Calculated properties

At the optB86b-vdW level, double perovskite Cs2AgAuCl6 [I4/mmm] shows a formation energy per atom of -1.29 eV/atom. At the DFT-r2SCAN level, RbHgAs [Cmcm] shows a formation energy per atom of -0.42 eV/atom. According to r2SCAN+rVV10, GeIrSe [P21/c] has a formation energy per atom of -0.51 eV/atom. According to DFT-r2SCAN, La2Cd14Zn3 [R-3m] has a formation energy per atom of -0.23 eV/atom. At the DFT-r2SCAN level, IrO2F [C2/c] shows a formation energy per atom of -0.94 eV/atom. According to HSE06+D3, LiZn4AsSe3 [P63mc] has a formation energy per atom of -0.71 eV/atom. At the DFT-r2SCAN level, CuAgSn [Pnma] shows a formation energy per atom of 0.06 eV/atom. According to r2SCAN+D4, Hg2SeBr2 [I-4m2] has a formation energy per atom of -0.40 eV/atom.